{"compound": "PtSr2LiN2", "space_group": "Pmmm", "method": "DFT (r2SCAN)", "lightness in the CIE L*a*b* color space": 62, "a* (CIELAB colour)": 8, "b*": 3, "C*ab": 8}
{"compound": "TiHfB3", "space_group": "Cmcm", "method": "DFT (r2SCAN)", "lightness in the CIE L*a*b* color space": 75, "a* (CIELAB colour)": 0.00, "b*": -1, "C*ab": 1}
{"compound": "AlPtNb6", "space_group": "Pm-3", "method": "DFT (r2SCAN)", "lightness in the CIE L*a*b* color space": 84, "a* (CIELAB colour)": 1, "b*": 1, "C*ab": 1}
{"compound": "Ni2LiSi", "space_group": "Fm-3m", "method": "DFT (r2SCAN)", "lightness in the CIE L*a*b* color space": 75, "a* (CIELAB colour)": 1, "b*": 6, "C*ab": 7}
{"compound": "InCaCs2Sb2", "space_group": "Ibam", "method": "r2SCAN+rVV10", "lightness in the CIE L*a*b* color space": 63, "a* (CIELAB colour)": 4, "b*": -4, "C*ab": 5}
{"compound": "ordered CaHf0.5Zr0.5P2", "space_group": "P2/m", "method": "DFT (r2SCAN)", "lightness in the CIE L*a*b* color space": 72, "a* (CIELAB colour)": -4, "b*": 18, "C*ab": 19}
{"compound": "δ-YH2", "method": "DFT (r2SCAN)", "lightness in the CIE L*a*b* color space": 54, "a* (CIELAB colour)": -9, "b*": -12, "C*ab": 15}
{"compound": "Mg23La6", "space_group": "Fm-3m", "method": "DFT (r2SCAN)", "lightness in the CIE L*a*b* color space": 86, "a* (CIELAB colour)": 1, "b*": 5, "C*ab": 5}